Simulation summary

Task: estimate the transition-state theory on rev-vdW-DF2//r²SCAN+rVV10 result for the reaction O-H* + Al(acac)3 → O-Al(acac)2* + Hacac (first ligand exchange) on α-Al2O3(0001) hydroxylated to 15.3 bridging OH/nm² (1.37 nm² cell) (remark: r2SCAN+rVV10 missed its lab check on barriers; a higher saddle may lie on the way; crowded by its periodic images; other bonds change too; the products lie above the transition state).
Answer: log10 of the rate constant of crossing the barrier in s⁻¹ (from the adsorbed state, 100 °C) 1.2, log10 of the rate constant of crossing the barrier in s⁻¹ (from the adsorbed state, 200 °C) 3.7, log10 of the rate constant of crossing the barrier in s⁻¹ (from the adsorbed state, 300 °C) 5.3 and log10 of the rate constant of crossing the barrier in s⁻¹ (from the adsorbed state, 400 °C) 6.4